With PBEsol ΔSCF on r2SCAN+rVV10 geometries, we obtain for an N atom (in C16H40N4Ta, which has no bond to the surface; bonded to C and Ta) of reacted Ta(NtBu)(NEt2)3 (turned into C16H40N4Ta (with H from the slab, with no bond to the surface)) on β-Si3N4(0001) slab terminated by 6.0 OH and 6.0 NH per square nanometer of surface (0.67 nm⁻² coverage) (remark: its lab check passed, but had no case like this; the surface is metastable, as it has a lower form; other products may be lower) a BE(N 1s) relative to E_vac of the surface prior to adsorption (single-line experimental calibration) of 403.01 eV and a N 1s core-level shift with respect to the substrate line of 0.09 eV.